amorphous indium gallium oxide with an atomic In:Ga ratio of 1:5, Ga atom (bonded to 4 O; 2.97 Å from the defect) at interstitial H (charge -1; as H on metal; nearest metals In at 1.7 Å, Ga at 2.3 Å, Ga at 2.7 Å, Ga at 2.9 Å and Ga at 3.0 Å) | LAK on r²SCAN geometries (remark: such values missed their lab check; a learned potential made the glass; usually not the lowest form at this charge; includes a lasting rearrangement of the glass) | quadrupole coupling C_Q of ⁷¹Ga -23.2 MHz